mBEEF gives CsN₃ (R3̄m) an average electron effective mass of 0.81 m_0. optPBE-vdW predicts that GaSc4N5 (I-4) has an average electron effective mass of 1.85 m_0. PBEsol+DMFT gives TiCrNiAl (F-43m) (+1.2% uniaxial strain along [001]) a maximum dynamically screened moment of a d shell in the paramagnetic state of 2.269 μ_B and a largest unscreened (instantaneous) d-shell local moment of 2.825 μ_B. PBEsol+D3(BJ)-ATM+SOC gives IrSF (P3m1) (at 6 GPa) a lowest zone-center optical phonon frequency (negative if imaginary) of 268.8 1/cm. DFT (PBEsol) predicts that tetragonal SrHfO₃ (+1% (001) biaxial strain) (remark: without LO-TO splitting) has a highest-frequency Γ mode without LO–TO splitting of 812 1/cm. DFT (r2SCAN) gives TiNbRuAl₅ (P4/mmm) a ρ_calc of 5.110 g/cm³, a ⟨dNN⟩ of 2.696 Å, an a of 3.813 Å, a lattice parameter c of 8.421 Å and a mean distance between the ruthenium site and the 12 closest atoms of 2.757 Å. DFT (r2SCAN) predicts that MgCd2Zn2Se5 (R3m) has an E_form of -0.91 eV atom⁻¹. TASK gives Nb₅Fe (P4/mmm) (+1.6% (001) biaxial strain) a DOS within ~0.2 eV of EF of 0.999 states/eV per atom, a spin polarization around the Fermi energy of 7.72 % and a largest atomic spin magnetic moment of 2.684 μ_B. rev-vdW-DF2 gives Na₂AgP (Cmcm) a hole effective mass mh* harmonically averaged over directions of 0.477 m_0. hybrid DFT (HSE06) gives ordered Cd₀.₈Zn₀.₂S₀.₂Te₀.₈ (R3m) (-1.5% (112̄0) biaxial strain) (remark: without LO-TO splitting) a highest-frequency Γ mode without LO–TO splitting of 277 1/cm. MACE-MPA-0 (machine-learned potential) predicts that CsTlLi₂Sn₂S₄ (Cm) has an average volume per atom of 29.7 Å3/atom. DFT (r2SCAN) gives BaPt2Zn2 (I4/mmm) (at 2 GPa) (remark: without LO-TO splitting) a highest-frequency Γ mode without LO–TO splitting of 176 1/cm.